DFT results

We ran PBE0-D3(BJ)//ωB97X-D3(BJ) on the gas-phase dissociative ionization e⁻ + TaO2F → TaO2 + F⁺ + 2 e⁻ (remark: not checked against measurements) and found that its Eth (thermochemical, 0 K) is 23.25 eV.
We ran r²SCAN-D4//ωB97X-D3(BJ) on the fragmentation of an isolated Ti(SH)4 molecule into Ti(SH)3⁻ and SH upon electron attachment (remark: not checked against measurements) and found that its Eth (thermochemical, 0 K) is 1.59 eV.